Simulation summary

zirconium triselenide (ZrSe3) (space group P21/m), ε_biax = +1% in the (001) plane
functional: HSE03
theoretical band gap: 1.01 eV
experiment: unstrained ZrSe3 (ZrSe3 type, P21/m): optical gap = 1.25 eV

ordered WReS2.5Te1.5 (space group P3m1), ε_biax = +2% in the (0001) plane
functional: r²SCAN+D3(BJ)
lattice constant a: 3.299 Å
lattice constant c: 26.14 Å
density: 8.647 g/cm³
mean distance to the nearest neighbour: 2.516 Å
shortest distance from Te to its first shell of neighbours: 2.698 Å
longest distance from Te to its first shell of neighbours: 2.765 Å

Ba2YAgO4 (barium yttrium silver oxide) (space group P4/mmm)
functional: mBJ
mean electron mass: 1.29 m_e

ordered Na0.5Li0.5Sn2Cl5 (space group I422)
functional: r2SCAN
volume: 26.3 Å³/atom

NiSbSn (space group R-3m), (0001) in-plane biaxial strain of -1.5%, no out-of-plane cell relaxation
functional: PBEsol+DMFT
largest lasting moment of a d shell in the paramagnet: 0.039 μB
largest instantaneous moment of a d shell: 0.952 μB
mass enhancement of the quasiparticles: 1.132

MnN2Se2 (space group P-3m1), ε_biax = +3% in the (0001) plane
functional: HSE06
theoretical band gap: 0.21 eV

Zr4N3 (space group Cmmm)
functional: r2SCAN
density of states within about 0.2 eV of the Fermi level: 0.389 states/eV per atom

HfAu2SSe2 (space group C2/m)
functional: PBEsol
volume: 22.2 Å³/atom

ordered InAl0.5Ga0.5Se3 (space group R3m), ε_[11-20] = +0.75%, uniaxial
functional: r²SCAN+D3(BJ)
lattice constant a: 3.918 Å
lattice constant c: 57.26 Å
density: 5.212 g/cm³
mean distance to the nearest neighbour: 2.487 Å
shortest distance from Ga to its first shell of neighbours: 2.341 Å
longest distance from Ga to its first shell of neighbours: 2.495 Å

ordered CaSn0.5Ge0.5O3 (space group I4/m), lattice fixed to that of Ca2TiGeO6
functional: r2SCAN
onset of strong absorption (10 per μm): 5.052 eV
reflectance at 589 nm: 10.57 %
refractive index at 589 nm: 1.964
extinction coefficient at 589 nm: 0.000
refractive index at 193 nm: 2.282
extinction coefficient at 193 nm: 0.252

ordered Hf0.5Ti0.5NiSi (space group Amm2), ε_biax = -1.5% in the (001) plane
functional: PBEsol
density of states within about 0.2 eV of the Fermi level: 0.615 states/eV per atom
energy relative to the unstrained cell: 5.121 meV/atom
mean in-plane stress, positive in tension: -3.849 GPa

Sc-Pt-In compound ScPt5In2 (space group I4/mmm), ε_biax = -0.75% in the (001) plane
functional: r2SCAN
density of states within about 0.2 eV of the Fermi level: 0.281 states/eV per atom
energy relative to the unstrained cell: 1.261 meV/atom
mean in-plane stress, positive in tension: -1.577 GPa

Ca2HfS4 (calcium hafnium sulfide) (space group Pbam)
functional: r2SCAN
density: 4.056 g/cm³
mean distance to the nearest neighbour: 2.613 Å
lattice constant a: 6.997 Å
lattice constant b: 11.72 Å
lattice constant c: 3.864 Å
mean distance from the Ca site to its 7 nearest neighbours: 2.916 Å

Ti-Cr compound Ti8Cr (space group I4/mmm)
functional: r2SCAN
volume: 16.5 Å³/atom

silver fluoride (AgF), 2D slab, in-plane strain: +2%, biaxial
functional: AM05
remark: doubtful: the gap is so narrow that the bands may be crossed or inverted
theoretical band gap: 0.13 eV

BaV5O8 (barium vanadium oxide) (space group P4/m), lattice fixed to that of BaNb5O8
functional: PBEsol+DMFT
largest lasting moment of a d shell in the paramagnet: 0.495 μB
largest instantaneous moment of a d shell: 1.753 μB
mass enhancement of the quasiparticles: 1.659

SnPb4Se3Te2 (space group R-3m)
functional: LDA
remark: doubtful: the gap is so narrow that the bands may be inverted
hole mass (harmonic mean over directions): 0.084 m_e

post-aragonite calcium carbonate (space group Pmmn)
functional: mTASK
remark: doubtful
hole mass (harmonic mean over directions): 1.493 m_e

IrCuMo4WTa (space group Pmm2), ε_biax = +1% in the (010) plane
functional: HISS
theoretical band gap: 0.00 eV

Ti6PtAl2 (space group P-62m)
functional: MACE-MPA-0 (machine-learned potential)
energy of formation: -0.41 eV/atom

infinite-layer CuSrO2 (space group P4/mmm), ε_biax = -3.6% in the (100) plane
functional: vdW-DF
volume: 13.6 Å³/atom

ScTi3N4 (scandium titanium nitride) (space group P63/mmc)
functional: r2SCAN
elastic constant C33: 533.4 GPa
elastic constant C44: 177.1 GPa
Poisson's ratio (Hill average): 0.223
longitudinal speed of sound in a polycrystal: 10.04 km/s
transverse speed of sound in a polycrystal: 5.995 km/s
elastic Debye temperature: 920.4 K

HfCuSn (space group P-62m)
functional: PET-OMat-S (machine-learned potential)
remark: without LO-TO splitting
top optical phonon: 211 cm-1

Sr3TiSnO7 (strontium titanium tin oxide) (space group I4mm)
functional: HSE06
energy of formation: -2.78 eV/atom